Simulation summary

[r2SCAN+rVV10] hydrogen-terminated silicon (111) with one Si-H bond per top-layer atom, etch step (*Si)3Si• + Br2(g) → (*Si)3SiBr + Br(g) (the dangling bond taking Br from Br2), simulation box with 1.15 nm² in-plane area (remark: without the halogen atom's spin-orbit coupling): zero-point contribution to ΔE_rxn from separated reactants to separated products = 0.01 eV
[r2SCAN+rVV10] clean Si(001) 2×1, reaction SiH2(g) → SiH2* (addition to dangling bonds; the Si atom bridges the two sites) at neighbouring atoms of two dimers in one row (bare Ge and bare Ge), slab model with a 2.36 nm² lateral cell (remark: a state with two lone dangling bonds may have a lower, spin-polarized form; a structure isn't fully relaxed): ZPE(product) − ZPE(separated reactants) = 0.16 eV